Compound, System, Functional, Remark, Result
amorphous indium gallium zinc oxide with an atomic ratio of In:Ga:Zn = 5:1:6, "Zn atom (bonded to 4 O; 3.75 Å from the defect) at interstitial H (charge -1; as a hydroxyl; nearest metals Zn at 2.3 Å, Zn at 2.4 Å, Zn at 2.8 Å, Zn at 2.8 Å and In at 2.8 Å)", LAK on r2SCAN geometries, "such values missed their lab check; a learned potential made the glass; it may ionize in a larger cell; metals trap two of the electrons, and in HSE06 such forms are almost never as stable as charge +1; includes a lasting rearrangement of the glass", nuclear quadrupole coupling constant C_Q of ⁶⁷Zn 16.5 MHz
non-crystalline InGaZnO₄, "Zn atom (bonded to 4 O; 2.61 Å from the defect) at interstitial H (charge -1; as a hydroxyl; nearest metals Zn at 2.4 Å, Zn at 2.5 Å, Zn at 2.6 Å, In at 2.6 Å and Ga at 2.8 Å)", LAK on r2SCAN geometries, "such values missed their lab check; a learned potential made the glass; it may ionize in a larger cell; metals trap two of the electrons, and in HSE06 such forms are almost never as stable as charge +1", nuclear quadrupole coupling constant C_Q of ⁶⁷Zn 22.4 MHz
amorphous indium gallium zinc oxide with an atomic ratio of In:Ga:Zn = 5:1:3, "Zn atom (bonded to 4 O; to 5 O without the defect; 3.17 Å from the defect) at an O vacancy holding two H (charge 0; as two H on metals; the missing O was bonded to 3 In and 1 Zn; nearest metals In at 2.0 Å, In at 2.5 Å, Zn at 2.5 Å, In at 2.7 Å and In at 2.8 Å)", HSE06 on r2SCAN geometries, such values missed their lab check; a learned potential made the glass; includes a lasting rearrangement of the glass, nuclear quadrupole coupling constant C_Q of ⁶⁷Zn 26.4 MHz
In-Zn-O in the amorphous phase (In:Zn at. ratio 1:3), "Zn atom (bonded to 4 O; to 3 O without the defect; 3.89 Å from the defect) at interstitial H (charge -1; as a hydroxyl; nearest metals Zn at 2.4 Å, In at 2.5 Å, Zn at 2.6 Å, In at 2.6 Å and Zn at 2.8 Å)", HSE06 on r2SCAN geometries, "such values missed their lab check; a learned potential made the glass; metals trap two of the electrons, and in HSE06 such forms are almost never as stable as charge +1; includes a lasting rearrangement of the glass", nuclear quadrupole coupling constant C_Q of ⁶⁷Zn -24.2 MHz
amorphous indium gallium zinc oxide with an atomic ratio of In:Ga:Zn = 4:2:3, "Zn atom (with a share of the trapped electrons; neighbours O at 1.94, 2.11 and 2.11 Å; nearest metal Ga at 2.46 Å; 4.82 Å from the defect) at interstitial H (charge -1; as a hydroxyl; nearest metals In at 2.3 Å, In at 2.5 Å, Zn at 2.5 Å, In at 2.6 Å and In at 2.8 Å)", HSE06 on r2SCAN geometries, "such values missed their lab check; a learned potential made the glass; metals trap two of the electrons, and in HSE06 such forms are almost never as stable as charge +1; the sign means little, as η is near 1", nuclear quadrupole coupling constant C_Q of ⁶⁷Zn -23.1 MHz; quadrupole asymmetry parameter η 0.88
amorphous indium gallium zinc oxide with an atomic ratio of In:Ga:Zn = 2:1:1, "Zn atom (bonded to 5 O; 3.29 Å from the defect) at interstitial H (charge -1; as H on metal; nearest metals In at 1.9 Å, In at 1.9 Å, In at 2.9 Å, Zn at 3.3 Å and Ga at 3.4 Å)", r2SCAN, such values missed their lab check; a learned potential made the glass; usually not the lowest form at this charge, nuclear quadrupole coupling constant C_Q of ⁶⁷Zn -22.2 MHz; quadrupole asymmetry parameter η 0.41
amorphous indium gallium zinc oxide with an atomic ratio of In:Ga:Zn = 1:1:4, "Zn atom (bonded to 4 O; 2.53 Å from the defect) at an O vacancy holding one H (charge +1; as H on metal; the missing O was bonded to 1 In and 3 Zn; nearest metals Zn at 1.7 Å, Zn at 1.9 Å, In at 2.2 Å, Zn at 2.5 Å and Ga at 3.6 Å)", r2SCAN, such values missed their lab check; a learned potential made the glass, nuclear quadrupole coupling constant C_Q of ⁶⁷Zn 26.3 MHz; quadrupole asymmetry parameter η 0.30
amorphous indium gallium zinc oxide with an atomic ratio of In:Ga:Zn = 1:3:6, "Zn atom (bonded to 4 O at 1.94 to 2.05 Å), pristine, quenched model 4", LAK on r2SCAN geometries, such values missed their lab check; a learned potential made the glass, nuclear quadrupole coupling constant C_Q of ⁶⁷Zn 17.4 MHz
amorphous indium gallium zinc oxide with an atomic ratio of In:Ga:Zn = 1:3:2, "Zn atom (bonded to 5 O at 1.88 to 2.29 Å), pristine, quenched model 2", HSE06 on r2SCAN geometries, such values missed their lab check; a learned potential made the glass, nuclear quadrupole coupling constant C_Q of ⁶⁷Zn -27.3 MHz
In-Zn-O in the amorphous phase (In:Zn at. ratio 5:1), "Zn atom (bonded to 5 O; 2.89 Å from the defect) at interstitial H (charge +1; as a hydroxyl; nearest metals In at 2.4 Å, Zn at 2.5 Å, In at 2.6 Å, Zn at 2.9 Å and In at 3.2 Å)", r2SCAN, such values missed their lab check; a learned potential made the glass, nuclear quadrupole coupling constant C_Q of ⁶⁷Zn 16.4 MHz; quadrupole asymmetry parameter η 0.22
amorphous In-Zn oxide (In:Zn = 1:2), "Zn atom (bonded to 4 O at 1.95 to 2.26 Å), defect-free, quenched sample 2", r2SCAN with semicore states, such values missed their lab check; a learned potential made the glass, nuclear quadrupole coupling constant C_Q of ⁶⁷Zn 31.7 MHz
amorphous indium gallium zinc oxide with an atomic ratio of In:Ga:Zn = 1:1:2, "Zn atom (bonded to 4 O at 1.96 to 2.08 Å), pristine, quenched model 1", LAK on r2SCAN geometries, such values missed their lab check; a learned potential made the glass, nuclear quadrupole coupling constant C_Q of ⁶⁷Zn -13.5 MHz